Simulation summary

- Sc3Ru3Ga2B (scandium ruthenium gallium boride) [#189]: r2SCAN reflectivity at 450 nm 46 %, reflectivity at 550 nm 47 %, reflectivity at 633 nm 53 %, reflectivity at 650 nm 54 %
- ScNi8P2 (scandium nickel phosphide) [#12]: r2SCAN reflectivity at 450 nm 53 %, reflectivity at 550 nm 58 %, reflectivity at 633 nm 60 %, reflectivity at 650 nm 60 %
- Ba2Zn3Si (barium zinc silicide) [#69]: r2SCAN reflectivity at 450 nm 37 %, reflectivity at 550 nm 51 %, reflectivity at 633 nm 54 %, reflectivity at 650 nm 54 %
- Ir2Zn2B (iridium zinc boride) [#63]: r2SCAN reflectivity at 450 nm 43 %, reflectivity at 550 nm 46 %, reflectivity at 633 nm 47 %, reflectivity at 650 nm 47 %